Simulation summary

compound & space group & case & theory & remark & diffusion activation energy at constant vacancy concentration [eV] \\
\hline
orthorhombic iridium monosilicide & Pnma & vacancy-mediated Ta diffusion, Ir-site species + V_Ir pair, cell setting with b < a < c & optB86b-vdW on r2SCAN geometries & the same calculation in r2SCAN missed its lab check; an upper bound & 2.92 \\
orthorhombic rhodium silicide & Pnma & vacancy-mediated Zr diffusion, Rh-site species + V_Rh pair, cell setting with b < a < c & optB86b-vdW on r2SCAN geometries & the same calculation in r2SCAN missed its lab check; may not be converged with the cell's size; an upper bound & 2.18 \\